{"formula": "Ta8Ni3Pt", "sg": "P422", "xc": "DFT (PBEsol)", "DOS near EF (about ±0.4 eV) [states/eV per atom]": 0.870}
{"formula": "NaNiF3 (sodium nickel trifluoride)", "sg": "Pm-3m", "xc": "DFT (PBEsol)", "computed band gap [eV]": 1.4}